Computed values

ordered Sn0.375Ge0.625Se0.625Te0.375 [No. 8] by rVV10 → calculated maximum gap around the Fermi energy 0.569 eV, calculated highest occupied to lowest unoccupied eigenvalue gap 0.569 eV
CN [No. 58], gallium on the carbon site (GaC), 1 out of 32 by DSH → calculated maximum gap around the Fermi energy 3.219 eV, calculated highest occupied to lowest unoccupied eigenvalue gap 1.753 eV, net μ_spin per cell 1 Bohr magnetons, largest local spin magnetic moment μ_spin 0.186 Bohr magnetons
Sc6Ge2PS3 [No. 2], selenium on the sulfur site (SeS) (site 1 of 2), 1 out of 9 by DFT-PBEsol → DOS within ~0.4 eV of EF 0.281 states/eV per atom
ordered Hf0.5Zr0.5SSe [No. 156], antimony on the selenium site (SbSe) (site 4 of 4), 1 out of 16 by rVV10 (remark: doubtful: the moment doesn't fit the electron count, so bands are partly filled on this k-mesh) → net μ_spin per cell 0.556 Bohr magnetons, largest local spin magnetic moment μ_spin 0.165 Bohr magnetons